Computed values

MS-B86bl run on La2Rh2Pd in No. 127, (101) face, 6.9-Å-thick slab finished: average DOS within approximately ±0.2 eV of the Fermi level = 0.335 states/eV per atom
GGA-PBEsol run on NbW4AlN6 in No. 156, neutral antisite Al on the W sublattice (site 3 of 4), supercell size: 48 atoms finished: average DOS within approximately ±0.4 eV of the Fermi level = 0.541 states/eV per atom
optB88-vdW run on Sn3PtS4Se4 in No. 6, neutral interstitial O atom, vs. pure elements, 24 atoms/cell (remark: doubtful: it includes the strain energy of another functional's geometry) finished: E_f = -1.15 eV
r2SCAN+rVV10 run on In6TeS3Se2 in P3m1, P substituting for S (site 2 of 3), 1 in 9 finished: energy of substitution = 1.89 eV
r²SCAN run on Pb4SnS3Se2 in No. 8, P replacing Se (next to 6 Pb), 1/6 substitution finished: a = 14.11 Å, unit-cell parameter b = 4.232 Å, cell length c = 10.38 Å, average bond length at the dopant site (6 nearest neighbors) = 2.905 Å, ΔV/V (per-atom volumes) = -2.153 %
HSE run on MgNiIn in No. 62, (100) face, 12.8-Å-thick slab finished: average DOS within approximately ±0.2 eV of the Fermi level = 0.464 states/eV per atom
TM run on indium monobismuthide in No. 129, As replacing Bi, 1/16 substitution finished: average DOS within approximately ±0.4 eV of the Fermi level = 0.339 states/eV per atom
HSE run on Ta6GaSb in No. 200, Mo replacing Ta, 1/24 substitution finished: average DOS within approximately ±0.4 eV of the Fermi level = 0.755 states/eV per atom